| Crystal | Space group | System | Theory | Remark | a_iso(⁶⁷Zn) [MHz] | Axial component (A∥ − A_iso)/2 of the ⁶⁷Zn hyperfine tensor [MHz] |
|---|---|---|---|---|---|---|
| wurtzite zinc monoxide | - | (N_O + S_O) complex, charge +2, spin 1/2, about C1 symmetry, nucleus: Zn with 2 O at 1.85 to 1.86 Å, 1 N at 2.07 Å and 1 S at 2.38 Å, 2.07 Å from the atom with the most spin | r2SCAN on HSE06 geometries | the isotropic part lacks core polarization | -7.17 | 5.55 |
| indium gallium zinc oxide (InGaZnO4) | No. 10 | Ir_Ga, Ga and Zn ordered in rows, charge 0, spin 1, about Cs symmetry, nucleus: Zn with 4 O at 1.96 to 2.00 Å, 3.44 Å from the atom with the most spin, mean of 2 alike | PBEsol on HSE06 geometries | the isotropic part lacks core polarization | 7.36 | 0.73 |